Simulation summary

When a 2D sheet of Ge₂CO₂ (I4̄m2, #119) (layer count 1) is calculated with PBE+D3(BJ), the electron band mass is 0.33 mₑ.

We ran rev-vdW-DF2 on a 2D sheet of GeSb₂Te₄ (R3m, #160) (layer count 1) and found that its electron band mass is 0.10 mₑ.

We ran DFT-PBEsol on GaInCu₂O₄ (P3̄m1, #164) and found that its electron band mass is 0.46 mₑ.

When Al₅PSb₂As₂ (Cm, #8) is calculated with DFT-PBEsol, the electron band mass is 0.34 mₑ.

When KBiO3 (R-3) is calculated with DFT-PBE, the electron band mass is 0.49 mₑ.

We ran DFT-PBE on HfGeO₄ (Cmmm, #65) and found that its electron band mass is 0.32 mₑ.

When Hf₄TeS₃O₂₀ (Pm, #6) is calculated with DFT (LDA) (remark: doubtful), the electron band mass is 1.88 mₑ.

When In3GaSc2N6 (Cm) is calculated with AM05, the electron band mass is 0.19 mₑ.

When VLiCs₂O₄ (Cmc2₁, #36) is calculated with DFT-PBE, the electron band mass is 3.68 mₑ.

When a 2D sheet of 2H-MoTe₂ (2L) is calculated with rev-vdW-DF2, the electron band mass is 0.54 mₑ.

When a sheet of Hf4ZrSe10 (C2/m) (2 layers) is calculated with PBE+D3(BJ) (remark: doubtful), the electron band mass is 0.33 mₑ.

When a 2D sheet of Ga₂AlIn₃Se₄Te₂ is calculated with r2SCAN+rVV10, the electron band mass is 0.22 mₑ.